Au₄ZrS₄ in I-42m was studied in DFT-PBEsol, where its E_form equals -0.3 eV atom⁻¹.
Ba2Ag4In3Ga in P-4m2 was studied in DFT-PBEsol, where its E_form equals -0.3 eV atom⁻¹.
Within r2SCAN+D3(BJ), HfZr₂TiTe₈ in P2/m is found to have an E_form of -1.0 eV atom⁻¹.
Within DFT-r2SCAN, BaSnAs in P2₁/m is found to have an E_form of -0.7 eV atom⁻¹.